DFT results

BeB2C2 [Pmmn] by HSE06 → computed largest energy gap near the Fermi level 1.086 eV, computed HOMO-LUMO gap 1.086 eV
Pd5V4, (001) film, thickness ~7 Å, Ag replacing the outermost Pd atoms by PBEsol → mean nearest-neighbor separation 2.500 angstrom, thickness between the outermost atoms 5.964 angstrom, first-neighbor distance from a substitutional site to the film's host atoms 2.704 angstrom